According to r²SCAN on HSE06 geometries, Fe_Ti in rutile TiO2 in P42/mnm (charge +1, spin 3/2, about C2v symmetry, nucleus: Ti with 6 O at 1.92 to 2.02 Å, 2.94 Å from the atom with the most spin, mean of 2 alike) (remark: hardly checked against measurements for such a metal; this charge is never the stable one; the ground state is unsure; in a test radical the isotropic part was over 25% off the all-electron value) has a ⁴⁷Ti Fermi contact term a_iso of -3.08 MHz and a ⁴⁷Ti anisotropic hyperfine coupling b (A∥ = a + 2b) of -0.46 MHz.